Simulation summary

## VW (Cmmm, orthorhombic), +2% (001) biaxial strain
GGA-PBE results
cell volume per atom: 15.0 Å³ per atom

## Co3Ni3Cd2N2 (Pmmm)
PET-OMat-S (machine-learned potential) results
cell volume per atom: 11.5 Å³ per atom